Calculations on Pt at the Σ9 (114)[1-10] symmetric tilt grain boundary in bcc Mo (one solute atom per 0.84 nm²) with RPBE (remark: the same calculation in r2SCAN missed its lab check) yield a solute binding energy at the most stable site relative to a substitutional site in bulk Mo, negative if bound of -1.25 eV.
Calculations on S at the Mo(001)/TiN(001) coincidence interface (substituting on the most open Mo site, one solute atom per 0.79 nm², matched at 8:9 surface cells, rotated by 45°, TiN strained by -0.7% and -0.7%) with r²SCAN (remark: not checked against measurements; an idealized interface, with no sites tried inside the TiN) yield an energy of the segregated solute minus that of the solute on a substitutional site in bulk Mo of -1.47 eV.
Calculations on Re at the Mo/β-Si$_3$N$_4$ coincidence phase boundary, (110) plane of Mo against (0001) plane of β-Si$_3$N$_4$ (one impurity atom per 1.05 nm², near-coincidence match of 15:2 surface cells, in-plane rotation 19.5°, misfit accommodated by straining Si$_3$N$_4$ 3.6% and 1.5%) with r²SCAN (remark: not checked against measurements; an idealized interface, with no sites tried inside the Si3N4) yield a solute binding energy at the most stable site relative to a substitutional site in bulk Mo, negative if bound of -0.45 eV.
With RPBE, we obtain for chlorine at the coincidence-lattice interface of molybdenum (110) with the tantalum-terminated (0001) face of WC-type TaN (one impurity atom per 1.05 nm², near-coincidence match of 15:14 surface cells, in-plane rotation 0.4°, misfit accommodated by straining TaN 1.4% and -0.7%) (remark: not checked against measurements; an idealized interface, with no sites tried inside the TaN) a solute binding energy at the most stable site relative to a substitutional site in bulk Mo, negative if bound of -0.43 eV.
Calculations on the Ti atom at the Mo/Ta coincidence interface with Mo(110) ∥ bcc Ta(110) (one solute atom per 0.63 nm², with Ta strained 1.1% and 1.1% to fit a 9:8 surface-cell match at 19.5° rotation) with r²SCAN (remark: not checked against measurements; an idealized interface, with no sites tried inside the Ta; an atom of the conductor has entered the other material) yield a solute binding energy at the most stable site relative to a substitutional site in bulk Mo, negative if bound of 0.13 eV.
With PBEsol, we obtain for Mn at the Mo(110)/Si-terminated 3C-SiC(111) coincidence interface (one impurity atom per 0.84 nm², near-coincidence match of 6:5 surface cells, in-plane rotation 19.5°, misfit accommodated by straining SiC 2.3% and 0.2%) (remark: not checked against measurements; an idealized interface, with no sites tried inside the SiC) a solute binding energy at the most stable site relative to a substitutional site in bulk Mo, negative if bound of -0.25 eV.
Calculations on Cu at the Mo/α-Al$_2$O$_3$ coincidence phase boundary, (110) plane of Mo against the Al-terminated (0001) plane of α-Al$_2$O$_3$ (one impurity atom per 0.77 nm², near-coincidence match of 11:4 surface cells, in-plane rotation 7.1°, misfit accommodated by straining Al$_2$O$_3$ 2.4% and -3.9%) with PBEsol (remark: not checked against measurements; an idealized interface, with no sites tried inside the Al2O3; the cell's two interfaces act on each other across the thin layer) yield a solute binding energy at the most stable site relative to a substitutional site in bulk Mo, negative if bound of -1.42 eV.
Calculations on interfacial S at coincident Mo(110)/Ru(0001) (one solute atom per 1.05 nm², with Ru strained 3% and 0.9% to fit a 15:16 surface-cell match at 24.7° rotation) with PBEsol (remark: not checked against measurements; an idealized interface, with no sites tried inside the Ru) yield a solute binding energy at the most stable site relative to a substitutional site in bulk Mo, negative if bound of -1.23 eV.